r2SCAN+rVV10 predicts that C13H15ClN2O6 (space group P21) has a nearest neighbours (H–O) of 0.99 Å, a nearest neighbours (H–N) of 1.02 Å, a nearest neighbours (C–H) of 1.08 Å, a nearest neighbours (C–O) of 1.21 Å, a nearest neighbours (O–N) of 1.22 Å and a nearest neighbours (C–C) of 1.38 Å.

DFT-r2SCAN gives Pt2RhGa (space group P4/mmm) an absorption of a small sphere in water (400 to 700 nm) of 11 μm²/μm³ and an absorption of a small sphere in water (700 to 1350 nm) of 4.5 μm²/μm³.